Calculated properties

cubic Ga₄PN₃ (space group P4̄3m) | WC (remark: doubtful: it includes the strain energy of another functional's geometry) | E_mix (ref. GaN and GaP, both F4̄3m) 195.6 meV/atom